DFT results

formula	symmetry	method	first-step mass gain due to S uptake [%]
hexagonal PdNi3P2	#189	r2SCAN meta-GGA	2.8